First-principles data

## NbSi2 (niobium silicide) [P6222], antisite disorder, LRO parameter 0.50, ordered = 1, random = 0
GGA-PBEsol results
remark: the lattice partly rebuilt itself on relaxing; not fully relaxed
minimum interatomic distance r_min for Nb-Nb pairs: 2.65 angstrom
minimum Nb–Si nearest-neighbor distance: 2.39 angstrom
minimum interatomic distance r_min for Si-Si pairs: 2.25 angstrom